Computed values

When the gas-phase ligand-exchange reaction In(CH₃)₃ + GeH₄ → InH(CH₃)₂ + GeH₃CH₃ is calculated with PW6B95-D3(BJ)//ωB97X-D3(BJ) (remark: not checked against measurements), the activation enthalpy at 298 K (from separated reactants, singlet path) is 137.2 kJ/mol.
When the gas-phase reaction of the precursor Ir(acac)(cod) with the co-reactant SiH₂Cl₂, giving Ir(SiH₂Cl)(acac)(cod)Cl by oxidative addition (acac: acetylacetonate, cod: 1,5-cyclooctadiene) is calculated with PBE0-D3(BJ)//ωB97X-D3(BJ) (remark: the same calculation in ωB97M-V missed its lab check on activation energies), the activation enthalpy at 298 K (from separated reactants, singlet path) is 30.8 kJ/mol.
We ran PBE0-D3(BJ)//ωB97X-D3(BJ) on the gas-phase reaction Mo(MeCp)(CO)(NO) + Si(CH3)(OSiH3)3 → Mo(Si(OSiH3)3)(MeCp)(CH3)(CO)(NO) (second reactant: a molecular model of a methyl; surface modeled: a low-k organosilicate) (remark: not checked against measurements; part of the path wasn't followed, so the barrier may be higher) and found that its activation enthalpy at 298 K (from separated reactants, singlet path) is -15.5 kJ/mol.
We ran PBE0-D3(BJ)//ωB97X-D3(BJ) on the insertion channel of the gas-phase GeH₂ + SiHCl₃ reaction leading to GeH₃SiCl₃ (remark: the same calculation in ωB97M-V missed its lab check on activation energies; a lower saddle may exist) and found that its activation enthalpy at 298 K (from separated reactants, singlet path) is -31.6 kJ/mol.